First-principles data

Q: What does B2GP-PLYP-D3(BJ)//ωB97X-D3(BJ) give for the process e⁻ + Ir(CO)(PH3) → Ir(PH3)⁻ + CO (DEA, gas phase) (remark: not checked against measurements; a ground state's spin is unsure)?
A: The thermochemical threshold at 0 K is 1.87 eV.

Q: What does HSE06 on r2SCAN geometries give for the nearest metal to an H on metal at interstitial H (charge -1) in InGaZnO4 (amorphous, low density, 4.75 g/cm³) (remark: such values missed their lab check; a learned potential made the glass; most sites include a lasting rearrangement of the glass; most sites probably have a lower form)?
A: The magnitude of the ⁶⁷Zn quadrupole coupling constant C_Q, averaged over 7 sites where the metal is Zn is 22.3 MHz, the ⁶⁷Zn C_Q magnitude (min of 7 Zn sites) is 13.2 MHz, the greatest magnitude of C_Q = e²qQ/h for ⁶⁷Zn among 7 sites where the species is Zn is 54.4 MHz and the standard deviation (1σ) of the magnitude of the ⁶⁷Zn quadrupolar coupling constant C_Q over 7 Zn sites is 14.5 MHz.

Q: What does GGA-PBEsol give for TiO2 in its rutile form ((001) film at +2% biaxial strain, space group I-4, the ideal rutile cell's axes a ≤ b) (remark: the same calculation in PBEsol on the r2SCAN+rVV10 structure missed its lab check)?
A: The high-frequency dielectric constant along a is 6.73, the ε∞ (E ∥ b) is 6.73 and the clamped-ion dielectric constant in the c direction is 8.55.

Task: estimate the r2SCAN+rVV10//rev-vdW-DF2 result for CH3C adsorbed on Rh(111) (1.01 nm² cell) (remark: a forced packing, past saturation; the slab's lower magnetic state isn't used).
Answer: average formation energy per adsorbate at a coverage of 10.9 nm⁻², relative to gas-phase CH4 and H2 1.80 eV and average formation energy per adsorbate at a coverage of 11.9 nm⁻², relative to gas-phase CH4 and H2 2.08 eV